Calculations on the ligand transfer Cl* + Si(CH3)3(NMe2) → NMe2* + SiCl(CH3)3, which hands NMe2 to a top Mg atom (originally bonded to 5 Cl) on MgCl2(10-14) (1.56 nm² cell) with r2SCAN+rVV10 yield a N-Mg distance at the transition state (a bond that the reaction forms) of 2.02 Å, a Si-Cl distance at the transition state (a bond that the reaction forms) of 2.29 Å, a Si-N distance at the transition state (a bond that the reaction breaks) of 2.85 Å, a Cl-Mg distance at the transition state (a bond that the reaction breaks, shorter of two) of 2.54 Å, a Cl-Mg distance at the transition state (a bond that the reaction breaks, longer of two) of 2.64 Å and a lower bound on the transition state's imaginary frequency of 94 cm-1.